[r²SCAN] ordered Mg₀.₅Zn₀.₅Cl₂(001) (I4₁cd, No. 110): surface energy σ = 0.18 J m-2
[r2SCAN+U, with PBEsol+U's ε∞] monoclinic VO₂ (P2₁/c, No. 14): top of the phonon spectrum at Γ with the LO–TO correction applied = 820 cm-1, maximum refractive index n over all polarization directions = 3.35
[r²SCAN] RuO2 (P42/mnm), (100) surface: work function Φ = 5.93 eV; vs lab value: RuO2 (tetragonal, P42/mnm): work function 5.2 eV
[r2SCAN+U, quasi-harmonic to first order] SrMn₂O₃ (Cmc2₁, No. 36): directionally averaged coefficient of linear thermal expansion αL at 300 K from r2SCAN+U = 4.0 ppm/K, r2SCAN+U mean CLTE, 300 K to 1000 K = 5.3 ppm/K, r2SCAN+U Grüneisen parameter γ at 300 K = 0.49, isochoric thermal pressure coefficient γV at 300 K from r2SCAN with a Hubbard U correction = 1.10 MPa/K
[r²SCAN] Be₂GeSiN₄(160) (Pmc2₁, No. 26): surface energy σ = 2.00 J m-2
[r²SCAN] Li₂LaY₂Ga (P4/mmm, No. 123) (remark: the magnetic order is undecided): largest local moment = 0.11 μ_B, net magnetization = 0.04 T, unsigned degree of spin polarisation at EF = 3 %, ferromagnetic stabilization energy relative to the lowest competing magnetic order = 2 meV per magnetic atom
[r²SCAN] Cu₈H (P3̄m1, No. 164): hyperbolic bandwidth = 0.00 eV, chroma = 2, CIELAB lightness = 83, CIE a* = 1, CIE b* = 1, smallest principal value of ħω_p = 7.57 eV
[r2SCAN+rVV10] AuZn₂AlPo₄ (I4̄2m, No. 121): D_calc = 7.72 g/cm^3, E_compound − E_competing phases = 81 meV/atom, cohesive energy of the solid = 2.74 eV/atom, density of states at the Fermi level = 0.00 per eV per atom
[G₀W₀@r2SCAN] IrZn2 (Cmcm), start: r²SCAN: excited-electron lifetime at 2 eV from one-shot GW = 12.2 fs, mean free path for inelastic scattering of 2 eV electrons at the G0W0 level = 8.5 nm, hot-hole lifetime at 2 eV (G0W0) = 5.7 fs, inelastic mean free path (IMFP) of 2 eV holes from G₀W₀ = 1.4 nm, mean free path for inelastic scattering of 5 eV electrons at the G0W0 level = 2.5 nm
[r²SCAN] ZrTi₂GeN (Cmcm, No. 63), spin-orbit: if heavy: r2SCAN square-wire resistivity ρ (w = 8 nm, T = 300 K, any SOC correction included) = 22.3 micro-ohm cm
[r²SCAN] Cu2V2Te3 (P63/mmc): net magnetization = 0.00 μB/atom
[HSE] InGe₂Te (P3̄m1, No. 164), carriers: both: HSE06 electron effective mass along the lightest direction = 0.07 mₑ, largest principal electron effective mass (HSE06) = 1.58 mₑ, assured electron density-of-states effective mass (HSE06) = 0.14 mₑ, electron complexity factor (HSE06) = 1.6, assured n-type complexity factor calculated with the HSE06 hybrid functional = 1.6, smallest HSE06-calculated vertical energy difference between the electron band and the next band near the CB edge = 0.06 eV
[HSE] Ca₅Tm₁₀H₄O₁₀F₁₆ (P3̄m1, No. 164) (remark: 4f levels left out): theoretical minimum vertical gap between the valence and conduction bands = 5.75 eV, theoretical band-gap energy (incl. SOC) = 4.99 eV
[Boltzmann equation in r2SCAN] TlLa₂VMo₂O₁₂ (C2/c, No. 15), temperature: 300: r2SCAN BTE lattice thermal conductivity at 300 K, averaged over x, y and z = 1.15 W/(m·K), lowest directional κL at 300 K (r2SCAN, phonon BTE) = 1.03 W/(m·K), κL anisotropy (max/min) at 300 K from the r²SCAN phonon BTE = 1.25, mean relative phonon linewidth at 300 K (r2SCAN) = 3.4 %, fractional contribution of intermode tunnelling to κph at T = 300 K from the phonon Boltzmann equation in r2SCAN = 38.94 %
[r²SCAN] LuYCo₄(101̄0) (P3̄m1, No. 164): work function Φ = 3.07 eV
[harmonic phonons (r2SCAN, with PBEsol+U's Born charges)] Ba7Ca2Mn5O20 (R-3m): r2SCAN frequency of the lowest optical mode at Γ (negative values denote imaginary frequencies) = -28 cm-1, highest zone-centre mode frequency from r²SCAN, neglecting LO–TO splitting = 887 cm-1, r2SCAN frequency of the softest cell-doubling mode (imaginary shown as negative) = -28 cm-1, most negative vibrational frequency with the r2SCAN meta-GGA (0 if all frequencies are real) = -28 cm-1, highest lattice vibrational frequency from the r2SCAN meta-GGA = 905 cm-1
[r²SCAN] MgZnSiO₄ (Pnma, No. 62), temperature: 300: c-axis κ_lat at 300 K from first-principles Boltzmann transport (r²SCAN) = 5.44 W/(m·K)
[r²SCAN] Mg2PdZnGe2 (P-4m2): E_form = -0.33 eV/atom
[r²SCAN] Ta₂W₃Si₁₀ (Cccm, No. 66): theoretical VBM–CBM gap = 0.00 eV
[r2SCAN+rVV10] CuAlTeSe (Cc): volume = 24.1 Å³ per atom
[Boltzmann equation in r2SCAN+rVV10] LiGa₃SnP₄ (P6₃mc, No. 186): fractional contribution of intermode tunnelling to κph at T = 300 K from the phonon Boltzmann equation in r2SCAN = 0.55 %, κL,max/κL,min (r2SCAN+vdW, 300 K) = 3.9, lattice thermal conductivity along the least conductive direction at 300 K (dispersion-corrected r2SCAN) = 5.41 W/(m·K), mean relative phonon linewidth at 300 K (dispersion-corrected r2SCAN) = 2.1 %, r2SCAN BTE lattice thermal conductivity at 300 K, averaged over x, y and z = 15.90 W/(m·K)
[r²SCAN] SiC (Pnnm, No. 58), carriers: holes, per-atom: 0.05: r2SCAN superconducting transition temperature at a doping of 0.05 holes per atom = 0.0 K, Tc (anisotropic, r2SCAN, 0.05 holes/atom) = 0.0 K, λ (r2SCAN, 0.05 holes/atom) = 0.26, r2SCAN logarithmically averaged phonon energy ħω_log at a doping of 0.05 holes per atom = 54.2 meV; vs lab value: SiC (phase not stated): superconducting temperature 1.4 K (heavily boron-doped)
[Boltzmann equation in PET-MAD, on a structure that the potential relaxed and DFT didn't] ZnGaON (P3m1, No. 156), temperature: 300, grain: 20: MLIP-BTE ⟨κ_lat⟩ at 300 K = 74.74 W/(m·K), MLIP-BTE lattice thermal conductivity κL in the best-conducting direction at 300 K = 77.99 W/(m·K), phonon thermal conductivity κph in the direction where it is lowest, from the Boltzmann equation with an ML potential at 300 K = 68.23 W/(m·K), κL anisotropy (max/min) at 300 K from the phonon BTE with an ML potential = 1.14, MLIP-BTE average κ_lat at 300 K with no isotope scattering = 81.50 W/(m·K), average phonon linewidth-to-frequency ratio at 300 K from the Boltzmann transport equation with a machine-learned interatomic potential = 0.70 %
[r²SCAN] Ti₄O₃N (Pm3̄m, No. 221): photon-energy span of the optically clear window above the lowest-lying plasmon mode = 0.72 eV, hyperbolic bandwidth = 0.00 eV, chroma = 4, CIELAB lightness = 93, CIE a* = -2, CIE b* = 3